At the PBEsol level, La<sub>3</sub>YAl<sub>4</sub>O<sub>12</sub> (Im-3m) shows a formation energy from the elements of -3.42 eV/atom.
At the revTPSS level, TaReSe<sub>4</sub> (P-6m2) (at the lattice parameters of TiReSe<sub>4</sub>) shows a N(E) within ~0.2 eV of E<sub>F</sub> of 0.749 states/eV per atom.
According to PBEsol, Bi<sub>2</sub>RuFeO<sub>6</sub> (C2/m) has a N(E) within ~0.2 eV of E<sub>F</sub> of 0.582 states/eV per atom, a spin polarisation in the vicinity of the Fermi level of -37.68 % and a maximum spin magnetic moment on a single atom of 3.134 μB.
According to LDA, Sn<sub>2</sub>PbSeTe<sub>2</sub> (P3m1) has a formation energy from the elements of -0.33 eV/atom.